Computed values

formula & case & method & remark & result \\
\hline
Hf(OEt)4 adsorbed on TiN(111), with a full layer of O in the places of the next N & adsorbed as the whole molecule, 0.68 per square nanometre & rev-vdW-DF2 & an idealized termination; at best metastable, as a reacted form is lower in r2SCAN+rVV10; a bond of the surface opens & d$_{min}$(O_ads-Ti_surf) 1.90 angstrom \\
SiCl$_2$OCH(CH$_3$)$_2$ on (131)-oriented C54 TiSi$_2$ with a mixed Si/Ti terminating layer (crystal axes chosen so that a < b < c) & - & rev-vdW-DF2 & some starts fell apart, so it may be short-lived & d$_{min}$(O–Ti), adsorbate O to surface Ti 2.09 angstrom; d$_{min}$(Si–Ti), adsorbate Si to surface Ti 2.56 angstrom; d$_{min}$(Cl–Ti), adsorbate Cl to surface Ti 2.53 angstrom; longest C–C bond in the adsorbed species 1.52 angstrom; carbon–oxygen bond length in the adsorbate 1.49 angstrom; oxygen–silicon bond length in the adsorbate 1.74 angstrom \\